Compound & Space group & Case & Method & Remark & Result & lab value \\
\hline
Al4As3Bi & P3m1 & - & GGA-PBEsol & - & min. optical phonon freq. at Γ (imag. as negative) 32.19 cm-1 & - \\
gray selenium (Se) & - & - & HSE & - & theoretical band-gap energy 1.05 eV & band gap 1.74 eV (hexagonal, 300 K) \\
intermetallic CrCoCuGa & P4mm, tetragonal & at 12 gigapascals & GGA-PBE & - & volume per atom 11.8 Å³ per atom & - \\
Ga3ScAl2N6 & P31m & -0.5% biaxial strain in the (0001) plane & GGA-PBEsol & - & volume per atom 11.4 Å³ per atom & - \\
Ba5Mn3O10 & I4/mmm & - & r²SCAN & - & largest local magnetic moment (spin contribution) 3.960 μB & - \\
ordered Ge$_{0.75}$Si$_{0.25}$C & P3m1, trigonal & - & GGA-PBEsol & doubtful: it includes the strain energy of another functional's geometry & E$_f$ 0.80 eV atom⁻¹ & - \\
ordered Sn$_{0.5}$Ge$_{0.5}$Te$_2$ & Cmc2$_1$, orthorhombic & biaxial ε$_∥$ = +0.75%, (010) plane & rev-vdW-DF2 & - & volume per atom 31.2 Å³ per atom & - \\
Au$_2$S$_3$I & R$\bar{3}$m, rhombohedral & - & SevenNet-l3i5 (machine-learned potential) & - & volume per atom 25.2 Å³ per atom & - \\
monoclinic lanthanum tantalate & - & +0.5% uniaxial strain parallel to [010] & PET-OMAD-S (machine-learned potential) & - & strain energy E$_s$ 0.994 meV per atom; longitudinal stress in uniaxial tension (+) or compression (−) 0.408 GPa & - \\
W3MoO12 & I4mm & +2% uniaxial strain along [110], other dimensions held & DFT-LDA & - & longitudinal stress in uniaxial tension (+) or compression (−) 6.846 GPa & - \\
BaAu$_2$Se$_4$ (barium gold selenide) & I4$_1$/a, tetragonal & - & MACE-MPA-0 (machine-learned potential) & doubtful: it relaxed to a cell whose proportions differ from the given one's by over 8%; without LO-TO splitting & ω$_{max}$(Γ) 208 cm-1 & - \\
InLiO (indium lithium oxide) & P4/mmm, tetragonal & - & DFT-LDA & - & volume per atom 12.8 Å³ per atom & - \\